First-principles data

tetragonal LaSrO2Br (I4mm) by revTPSS -> m_e* 0.45 m0
CdI2-type SiS2, applied [0001]–[11-20] shear of +4.5% by HSE06+D3 -> m_e* 0.37 m0
Nb4Ni3PtSi8 (I-42m) by N12 (remark: doubtful: it includes the strain energy of another functional's geometry) -> E_f -0.8 eV per atom
V2ZrTaW4Si4 (Amm2) by PBEsol+DMFT -> calculated band gap 0.0 eV
RuSb4 (C2221) by DFT (PBEsol) -> lowest ω_opt(Γ) (< 0 if imaginary) 60.85 cm-1
tetragonal Hf4WCN4 (I4mm) by MS0 -> average volume per atom 11 Å^3/atom
tetragonal Sc4FeAl3 (P4/mmm), biaxial ε_∥ = +0.8%, (001) plane by r2SCAN meta-GGA -> out-of-plane strain ε_⊥ for the (001) orientation -1.061 %
tetragonal ZnLi2SiTe4 (I-42m) by PET-OMat-S (machine-learned potential) -> E_f -0.5 eV per atom